Calculated properties

1. Ru(0001) with 1.0 Cl per nm² on its terrace, etch step *RuCl2 + *Cl → RuCl3(g) (the Ru is an adatom, and takes Cl from the terrace), 1.01 nm² cell: rev-vdW-DF2//r2SCAN+rVV10 (remark: not checked against measurements; the open-shell product is less sure) reaction energy with the separated products as the final state 6.10 eV, desorption energy of the gaseous product relative to its most stable adsorbed state found 5.08 eV
2. the reaction H2* → 2 H* on Mo(110) precovered with 1.7 (Cp) per nm², 1.75 nm² cell: rev-vdW-DF2 (remark: not checked against measurements) ΔrE for separately adsorbed species -0.99 eV